Computed values

nickel disilicide (NiSi2) (space group Fm-3m, #225), cobalt diffusion by exchange with a vacancy, starting from Co on Si's site and a vacancy of Si, whose lowest pair has Co moved to Ni's site
functional: RPBE on r2SCAN geometries
remark: not checked against measurements; the host rearranges differently round the pair and the lone vacancy
vacancy–solute binding energy, positive for attraction: 0.55 eV

InAlP2 (space group P-4m2, #115), hafnium dopant on an indium site
functional: hybrid DFT (HSE06)
remark: spin-orbit coupling matters here, and is left out; less sure for a partly filled d or f shell; this method missed its lab check
(+1/0) level relative to the valence band maximum: 1.77 eV
(+1/0) level's depth below the conduction band minimum: 0.50 eV

gas-phase silylation Ni(EtCp)2 + SiH4 → Ni(EtCp)(SiH3) + EtCpH, EtCpH: 1-ethylcyclopentadiene
functional: ωB97X-D3(BJ)
r(Ni–C) of the reacting bond in the first reactant: 2.18 Å
MBO of the reacting Ni–C bond in reactant 1: 1.85
Hirshfeld charge of Ni in the first reactant: 0.22 e
bond distance d(H–Si) (reactant 2, reacting bond): 1.48 Å
Mayer bond order of the reacting H-Si bond in the second reactant: 0.96

N on O's site with added H near the interface of amorphous HfO2 on amorphous InGaZn4O7, 0.5 Å into the amorphous InGaZn4O7 from interface 1
functional: hybrid DFT (HSE06)
remark: one site in one model; the defect moves or rebonds away from this site; its depth differs with its charge; the passivant doesn't stay bonded at the defect; includes a wider rearrangement of the stack; not checked against measurements
energy change on passivation, atoms exchanged with H2 molecules, Fermi level at midgap of amorphous InGaZn4O7 (negative if exothermic): -1.16 eV

bare tetragonal W2N(001), of the β-Mo2N type, ordered monolayer of the carboxylic acid C19H38O2 (R-COOH → RCOO* + ½ H2, R = octadecyl), 3.64 molecules per nm², 2 per cell
functional: r2SCAN+rVV10 on rev-vdW-DF2 geometries
remark: this kind of calculation missed its lab check; such changes were mostly too negative
WF shift vs. uncoated substrate: -1.23 eV

gas-phase proton-transfer reaction Al(C2H5)3 + CH3SH → Al(C2H5)2(CH3S) + C2H6
functional: ωB97X-D3(BJ)
r(Al–C) of the reacting bond in the first reactant: 1.96 Å
MBO of the reacting Al–C bond in reactant 1: 1.03
Hirshfeld charge of Al in the first reactant: 0.57 e
bond distance d(H–S) (reactant 2, reacting bond): 1.34 Å
Mayer bond order of the reacting H-S bond in the second reactant: 0.98

diamond-cubic germanium (space group Fd-3m, #227), substitutional manganese atom, at the measured lattice, charge -1, spin 2, about Cs symmetry, nucleus: Mn with 4 Ge at 2.46 to 2.50 Å, part of the defect and with the most spin
functional: hybrid DFT (HSE06)
site spin magnetisation (Voronoi-cell integration): 4.479 electrons
net s-electron spin within the atom's projector augmented-wave sphere: 0.042 electrons
site-projected net spin of p character (PAW sphere): 0.049 electrons
d-projected spin magnetization within the atom's PAW sphere: 4.081 electrons

rutile TiO2 with 1 Ti replaced by Zn and 2 interstitial hydrogen in a supercell of 16 formula units, lowest arrangement found, stress-free, space group P-1, the ideal rutile cell's axes a ≤ b, single domain at 0 K and fixed strain
functional: DFT (LDA)
remark: the same calculation in r2SCAN+rVV10 missed its lab check; the rutile cell can't hold a distortion that may lower it; functionals disagree on whether it's polar; undoped rutile TiO2 comes out much too soft
relative permittivity ε_r in the c direction from the D–E chord between ±1 MV/cm: 180
induced polarization ΔP_c (E ∥ c, 1 MV/cm): 15.83 μC cm⁻²
energy-storage density W at E = 1 MV/cm (E ∥ c): 7.37 J/cm³

Nb cluster with 4 atoms on Al(111)
functional: r2SCAN+rVV10
remark: this method missed its lab check; reactions weren't searched for, so a lower one may exist
energy of the configuration with broken surface bonds relative to the lowest-energy intact one: -2.35 eV

amorphous Si3N4 with 4.3 NH2 and 4.3 NH per nm², etch step (*N)SiF3 + HF(g) + NH3(g) → *NH + NH3(g) + SiF4(g) (HF breaking the last Si-N back bond, with NH3 as the proton's relay; once the site has reacted with 2 HF), at the Si that starts bonded to F at 1.58, F at 1.58, F at 1.58 and N at 1.67 Å, whose 1.67 Å bond breaks, 1.16 nm² cell
functional: rev-vdW-DF2//r2SCAN+rVV10
remark: r2SCAN+rVV10 missed its lab check on barriers; its edge-sharing tetrahedra may be unusually reactive; one patch of a glass that a learned potential made; one site of one small amorphous model; the surface is metastable, as it has a lower form
reaction barrier with an intermediate as the reference: 0.69 eV
saddle-point energy relative to the separated-reactant asymptote: -0.63 eV
E_a,rev (from an intermediate): 0.41 eV
max(E_later − E_earlier) over all pairs of states on the reaction pathway, desorption included: 1.22 eV

one Au interstitial in organosilicate glass (SiCOH) with one CH3 per Si, charge +1, Fermi level at mid-gap, mean over cells' lowest sites
functional: r2SCAN+rVV10 on r2SCAN geometries
remark: not checked against measurements; the glass is a bond-switching model
insertion energy relative to bulk Au: 3.37 eV
solution energy relative to a free Au atom: -0.45 eV

hafnium zirconate (HfZrO4) (space group Pc, #7), hydrogen–scandium defect pair (H_i–Sc_Hf), net spin 1 μB at charge +1 and 0 μB at charge 0, in a metastable form at charge +1
functional: hybrid DFT (HSE06)
remark: the host itself traps this carrier about as well
(+1/0) level relative to the valence band maximum: 0.50 eV
(+1/0) level's depth below the conduction band minimum: 5.12 eV

orthorhombic (oIII, Pca2_1) Hf0.5Zr0.5O2 with 1.56% of its oxygen sites left vacant without charge compensation, (001) film at 0% biaxial strain, one quasi-random Hf16Zr16O63 cell, uniform polarization reversal with the polar and spacer layers swapping roles
functional: r2SCAN+rVV10
remark: this method missed its lab check; real films switch at far lower fields
intrinsic coercive field for forward switching, from the steepest slope of the energy path: 14.4 MV/cm
E_c,int from the path's maximum slope, backward direction: 12.1 MV/cm

non-crystalline SiO2 with 4.1 F atoms per square nanometre, etch step (*O)SiF3 + CF3(g) → *OCF3 + SiF3(g) (CF3• breaking the last Si-O back bond, from the O side; once the site has reacted with 1 HF), at a site where one Si atom starts bonded to F at 1.56, F at 1.56, F at 1.57, O at 1.60 Å, 1.45 nm² cell
functional: r2SCAN+rVV10
remark: this method missed its lab check on barriers; includes a rearrangement after desorption; one patch of a glass that a learned potential made; one site of one small amorphous model; semilocal DFT tends to lower or remove radicals' barriers; the surface is metastable, as it has a lower form
largest cumulative energy rise from any state to a later one on the reaction and desorption pathway: 2.34 eV

hexagonal lanthanum(III) oxide (space group P-3m1, #164), zirconium–yttrium defect pair (Zr_La–Y_La), charge 0, spin 1/2, about Cs symmetry, nucleus: La with 7 O at 2.37 to 2.97 Å, 3.62 Å from the atom with the most spin, mean of 2 alike
functional: DD-PBE0 on HSE06 geometries
remark: this charge is never the stable one; the isotropic part lacks core polarization
isotropic hyperfine constant a_iso of ¹³⁹La: -11.5 MHz
anisotropic HF constant b of ¹³⁹La (defined by A∥ = a + 2b): 3.75 MHz

aqueous Si-N bond scission in Si(OH)2F-NHSiH3 (a cluster representing silicon nitride) by H3PO4 in the presence of H3O⁺, 3 further explicit waters, etchant at 1 mol/L, its parts already together, associative path
functional: ωB97M-V/SMD//B3LYP-D4
remark: this method missed its lab check; ωB97M-V's Si-N barriers are far below those from measured etch rates
ΔG‡ component at 25 °C from the electronic energy in vacuum: -77.9 kJ/mol
implicit solvation contribution to the free energy barrier at 25 °C: 28.5 kJ/mol
ZPE contribution to ΔG‡ at 25 °C: 19.0 kJ/mol
thermal enthalpy contribution to ΔG‡ at 25 °C: -2.7 kJ/mol
entropic contribution (−TΔS‡) to the Gibbs free energy of activation at 25 °C: 61.3 kJ/mol

interstitial Ge near the interface of HfO2/SiO2 on Si0.75Ge0.25(001) strained to Si, 0.3 Å into the Si0.75Ge0.25 from interface 4, the lower (001) face of Si0.75Ge0.25 against SiO2, bonded to 3 Ge + 2 Si at charge +2, bonded to 1 Ge + 1 H + 1 Si at charge -1
functional: hybrid DFT (HSE06)
remark: one site in one model; this method missed its lab check
isotropic Ge-73 hyperfine coupling constant of the atom with the largest spin density, charge state +1: 16.5 MHz

In-Ga-Zn oxide (amorphous, 2:2:1 metal atomic ratio), O atom (neighbours Ga at 1.84 Å (which has 4 O), Ga at 1.86 Å (4 O), In at 2.27 Å (5 O)), defect-free, quenched sample 6, 1 eV broadening, energy scale calibrated to ZnO's measured peak
functional: r2SCAN with half a core hole
remark: such values missed their lab check; a learned potential made the glass
oxygen K-edge photoabsorption onset (defined by σ reaching 0.25 Mb): 532.37 eV
centre of gravity of the oxygen K-edge X-ray absorption spectrum over 528–548 eV: 539.07 eV
O K-edge XAS peak position (1st of 4 peaks): 534.0 eV
O K-edge photoabsorption peak location (no. 2 of 4): 536.5 eV
O K-edge absorption peak energy (3rd of 4 peaks): 541.2 eV
E_peak (O K-edge XAS, peak 4 of 4): 546.9 eV

gaseous Nb(tBu)F4, name: (tert-butyl)tetrafluoroniobium
functional: binary-encounter-Bethe (BEB) theory on Hartree-Fock orbitals with an ωB97M-V threshold
remark: not checked against measurements
maximum total electron ionization cross section σ_max: 16.5 Å²
peak position of the electron-impact ionization cross section: 96 eV

metathesis reaction Ti(CH3)2Cl2 + Al(CH3)3 → Ti(CH3)3Cl + Al(CH3)2Cl in the gas phase
functional: ωB97M-V//ωB97X-D3(BJ)
Eckart tunneling correction factor for the highest transition state at 100 °C: 1
Eckart tunneling correction factor for the highest transition state at 200 °C: 1
Eckart tunneling correction factor for the highest transition state at 300 °C: 1
Eckart tunneling correction factor for the highest transition state at 400 °C: 1

CuAl2 (space group I4/mcm), C16 structure, in tension along [110], other stresses relaxed
functional: DFT (r2SCAN)
remark: past the first instability in r2SCAN
[001] lateral strain at a longitudinal tensile strain of 5%: -1.3 %
[001] lateral strain at a longitudinal tensile strain of 7.5%: -1.4 %
[001] lateral strain at a longitudinal tensile strain of 10%: -1.0 %
[001] lateral strain at a longitudinal tensile strain of 12.5%: -0.7 %

reactant complex of the gas-phase abstraction Al(CH3CH(CH3)O)(CH3)2 + H → Al(CH3CH(CH2)O)(CH3)2 + H2, doublet
functional: PBE0-D3(BJ)//ωB97X-D3(BJ)
remark: not checked against measurements
ΔH_298 with respect to the isolated reactants: -31.8 kJ/mol

gas-phase ligand exchange Ir(acac)(cod) + Al(CH3)2Cl → Ir(cod)Cl + Al(acac)(CH3)2, acac: acetylacetonate, cod: 1,5-cyclooctadiene
functional: ωB97X-D3(BJ)
reaction entropy ΔS_r (298 K, 1 bar): 10.0 J/(mol K)
ΔZPVE from reactants to products: -0.2 kJ/mol

In-Ga-Zn oxide (amorphous, 2:3:1 metal atomic ratio), H atom (neighbours Ga at 1.65 Å (which has 3 O), In at 1.95 Å (5 O); nearest O at 2.58 and 2.62 Å) at an O vacancy with one H 3.0 Å away (charge 0; as H on metal; the missing O was bonded to 2 In, 1 Ga and 1 Zn; the metals nearest to the vacant site are In at 1.9 Å, In at 2.0 Å, In at 2.6 Å, In at 2.9 Å and In at 3.4 Å)
functional: HSE06 on r2SCAN geometries
remark: not checked against measurements; a learned potential made the glass; the structure isn't a minimum in HSE06; this form is never the stable one in HSE06
¹H isotropic hyperfine coupling constant: 11.9 MHz
smallest-magnitude eigenvalue of the ¹H hyperfine matrix: 10.1 MHz
principal ¹H hyperfine coupling constant of intermediate magnitude: 10.6 MHz
¹H hyperfine coupling tensor principal component (largest in magnitude): 14.9 MHz

In-Ga-Zn oxide (amorphous, 3:2:1 metal atomic ratio), O atom (bonded to 2 In, 1 Ga and 1 Zn; 3.22 Å from the defect) at an O vacancy (charge +2; the missing O was bonded to 1 In, 2 Ga and 1 Zn; nearest metals Zn at 2.4 Å, Ga at 2.5 Å, In at 2.8 Å, Ga at 2.9 Å and Ga at 3.5 Å)
functional: DFT (r2SCAN)
remark: not checked against measurements; a learned potential made the glass; without the cell's charged background, about 0.2 eV higher per unit of positive charge; with the core hole its sign may differ
initial-state O 1s core-level shift (CLS) from the mean O binding energy in the defect-free film: 0.27 eV
O 1s binding energy shift in the initial-state approximation, relative to the same atom without the defect: 0.35 eV

CO2* dissociation to CO* + O* on O/Ir(211) with an initial coverage of 5.5 O atoms/nm², 1.09 nm² cell
functional: rev-vdW-DF2
remark: this method missed its lab check on clean surfaces' barriers
forward activation barrier from the adsorbed reactant: 0.83 eV
E_a,rev (from separately adsorbed products): 0.85 eV
apparent activation energy relative to the gas-phase reactant: 0.57 eV

4H-SiC (space group P63mc), vanadium (V, which isn't a vacancy) on Si's site next to interstitial H, 4H polytype, charge 0, spin 1, on the quasi-cubic site of Si, about Cs symmetry, nucleus: C with 3 Si at 1.84 to 1.85 Å and 1 V at 2.00 Å, 2.0 Å from the atom with the most spin
functional: hybrid DFT (HSE06)
isotropic HFCC for ¹³C: -10.9 MHz
axial component b of the carbon-13 hyperfine tensor (A∥ = a + 2b): 1.37 MHz
site spin magnetisation (Voronoi-cell integration): -0.002 electrons
net s-electron spin within the atom's projector augmented-wave sphere: -0.003 electrons
site-projected net spin of p character (PAW sphere): -0.014 electrons

In-Ga-O in the amorphous phase (In:Ga at. ratio 1:1), Ga atom (bonded to 4 O; 3.12 Å from the defect) at interstitial H (charge +1; as a hydroxyl; nearest metals Ga at 2.5 Å, In at 2.6 Å, In at 2.9 Å, Ga at 3.1 Å and Ga at 3.2 Å)
functional: HSE06 on r2SCAN geometries
remark: such values missed their lab check; a learned potential made the glass
⁷¹Ga C_Q: 13.2 MHz

sapphire (aluminium oxide), hafnium–carbon defect pair (Hf_Al–C_O), charge -1, atom: Hf with 1 C at 1.97 Å and 5 O at 1.99 to 2.18 Å, part of the defect
functional: PBEsol ΔSCF on r2SCAN geometries
remark: such values missed their lab check, which had only other elements; the frozen core may make Hf's shifts 10 to 20% too large
Hf 4f BE shift referenced to the hafnium-on-aluminum defect with charge +1: -2.80 eV

Ga-Zn-O in the amorphous phase (Ga:Zn at. ratio 1:2), Zn atom (with a share of the trapped electrons; neighbours O at 1.99, 1.99 and 2.02 Å; nearest metal Zn at 2.43 Å; 1.76 Å from the defect) at an O vacancy holding one H (charge -1; as H on metal; the missing O was bonded to 4 Zn; nearest metals Zn at 1.8 Å, Zn at 1.8 Å, Zn at 2.0 Å, Zn at 2.2 Å and Ga at 3.1 Å)
functional: DFT (r2SCAN)
remark: such values missed their lab check; a learned potential made the glass; it may ionize in a larger cell; metals trap two of the electrons, and in HSE06 such forms are almost never as stable as charge +1
⁶⁷Zn quadrupolar coupling constant C_Q: 12.8 MHz
EFG asymmetry parameter η: 0.18

dipalladium silicide (Pd2Si) (space group P-62m, #189), Fe2P-type structure, in tension along [10-10], other stresses relaxed
functional: DFT (r2SCAN)
remark: past the first instability in r2SCAN
[-12-10] lateral strain at a longitudinal tensile strain of 50%: -3.1 %
[-12-10] lateral strain at a longitudinal tensile strain of 52.5%: -2.7 %
[-12-10] lateral strain at a longitudinal tensile strain of 55%: -2.1 %

acid–base equilibrium [Co(C2H3O2)(H2O)5]²⁺ ⇌ H⁺ + [Co(C2H3O2)(OH)(H2O)4]⁺ in aqueous medium, ligand, in any protonation state: acetate
functional: ωB97M-V/SMD//B3LYP-D4 with 12 explicit outer waters plus a DLPNO-CCSD(T) correction found without them
remark: the same calculation in ωB97M-V/SMD missed its lab check; the method's mean absolute error on like measurements is 1.9 log units
pKa value at 25 °C: 0.8